First-principles data

Calculations on ordered Cs0.75Na0.25Te (space group No. 71) (-1.6% strain applied along the [001] axis) with PET-OMAD-S (machine-learned potential) yield an energy relative to the unstrained structure of 0.866 meV atom⁻¹ and a tension-positive uniaxial stress of -0.364 GPa. Calculations on Zn2Sn2BiAsSb2 (space group P1) (-1.2% uniaxial strain along [001]) with SevenNet-l3i5 (machine-learned potential) yield an energy relative to the unstrained structure of 0.488 meV atom⁻¹ and a tension-positive uniaxial stress of -0.406 GPa.